Computed values

a rearranged form of hydroxylated tetragonal SrTiO3(001), SrO-ended, with OH that bridge two Sr and lattice OH, after replacing 6.6 OH per nm² by F, 1.21 nm² cell
functional: r2SCAN+rVV10
remark: from a provisional projection
mean ICOHP of the intact back bonds to O before the modification (surface Sr bonded to 2 F of the added atoms): -0.66 eV
mean ICOHP of the intact back bonds to O after the modification (surface Sr bonded to 2 F of the added atoms): -0.63 eV